Q: What does GGA-PBEsol give for diffusion of the interstitial H along the coincidence interface of Si-terminated NiSi2(111) with Si-terminated 3C-SiC(111) (9:13 surface unit cells, twist angle 13.9°, in-plane strain in SiC of 2.9% and 2.9%) (remark: the same calculation in r2SCAN missed its lab check; an idealized interface; some host atoms leave their sites in the lowest form)?
A: The migration barrier (along [-101]) is 0.92 eV, the migration barrier (along [1-21]) is 0.92 eV, the migration barrier in the easiest direction minus the bulk's is 0.52 eV and the migration barrier in the easiest direction minus the bulk's, plus the segregation energy is -0.62 eV.

Q: What does r²SCAN give for In migration by the vacancy mechanism in Ag (space group Fm-3m) (path: the lowest for long-range travel, on Ag's site, paired with a vacancy of Ag)?
A: The migration barrier is 0.64 eV.

Q: What does GGA-PBEsol give for the Si vacancy on Si-terminated C11b MoSi2(112) (top atoms shifted to the lowest form found in the cut's own cell) (remark: the same calculation in r2SCAN missed its lab check on pure metals' adatoms; may depend on the cell's size; this form of the face wouldn't be stable in equilibrium)?
A: The migration barrier (along [11-1]) is 1.11 eV and the migration barrier (across [11-1]) is 0.22 eV.

Task: estimate the r²SCAN result for vacancy-assisted Co migration in HfC (space group Fm-3m) (on the Hf sublattice, in a pair with one Hf vacancy) (remark: not checked against measurements; a lower path may be missing; activation energies built on it missed their lab check).
Answer: migration barrier (in all three dimensions) 4.22 eV and top of the highest hop in which the guest moves (above the lowest guest-vacancy pair) 2.83 eV

Task: estimate the HSE result for interstitial O diffusion in zinc-blende CdTe (space group F-43m) (path: the lowest for long-range travel, charge 0) (remark: not checked against measurements).
Answer: migration barrier 1.07 eV

Q: What does RPBE give for boundary diffusion of the substitutional-Mn/Ru-site-vacancy pair along the Σ3 (111) symmetric tilt boundary with [1-10] tilt axis in CsCl-type RuAl (remark: not checked against measurements)?
A: The migration barrier (along [1-10]) is 2.33 eV, the migration barrier (along [11-2]) is 2.33 eV, the migration barrier in the easiest direction minus the bulk's is 0.17 eV and the migration barrier in the easiest direction minus the bulk's, plus the segregation energy is -0.56 eV.

Q: What does PBEsol on r2SCAN geometries give for Sn migration by the interstitial mechanism in Ti2AlN (space group P63/mmc) (remark: not checked against measurements)?
A: The migration barrier (within the (001) plane) is 1.20 eV, the upper bound on the migration barrier (in all three dimensions) is 12.70 eV and the solution energy at the highest saddle (against bulk Sn) is 3.40 eV.

Q: What does r²SCAN give for diffusion of the pair of substitutional P and a vacancy on Al sites along the Σ5 (310)[001] symmetric tilt grain boundary in L12 Al3Sc (remark: not checked against measurements)?
A: The migration barrier (along [001]) is 1.87 eV, the migration barrier (along [1-30]) is 2.09 eV, the migration barrier in the easiest direction minus the bulk's is 0.58 eV and the migration barrier in the easiest direction minus the bulk's, plus the segregation energy is -1.52 eV.